Computed values

[r²SCAN] α-Al2O3, Al self-interstitial (Al_i), overall spin moment 0 μB when the defect charge is -1, 1 μB when it is -2, metastable arrangement when it is -1 (remark: a lower electronic state was found; such energies were too low in their lab check): vertical photoionization energy (electron release from charge -2) = 2.19 eV, vertical emission energy if radiative (hole capture at charge -2) = 4.96 eV
[DD-r2SCAN] alpha-quartz SiO2 (P3221, no. 154), Li–N complex (Li_i–N_O), overall spin moment 1 μB when the defect charge is -1, 0 μB when it is -2, metastable arrangement when it is -2 (remark: one charge is never the lowest (negative U); the pair isn't bound at some charges; such values missed their lab check): vertical photoionization energy (electron release from charge -2) = 3.77 eV, vertical emission energy if radiative (hole capture at charge -2) = 6.81 eV
[HSE] beta-Ga2O3 (C2/m, no. 12), Na-on-Ga substitution (Na_Ga), Ga site with 6 O ligands, mean bond length 2.00 Å, net spin moment 2 μB when the charge is +2 and 1 μB when it is +1 (remark: the host also self-traps holes; such energies were too low in their lab check): vertical photoionization energy (hole release from charge +2) = 1.73 eV
[HISS] ordered Hf0.5Zr0.5O2 (Pc, no. 7), vacancy–vacancy complex (V_O–V_O), O site with Hf×2, Zr×1 at ⟨d⟩ = 2.11 Å plus O site with Hf×2, Zr×2 at ⟨d⟩ = 2.19 Å, spin moment 0 μB at q = -2, 1 μB at q = -3 (remark: one charge is never the lowest (negative U); such values missed their lab check): vertical photoionization energy (electron release from charge -3) = 1.31 eV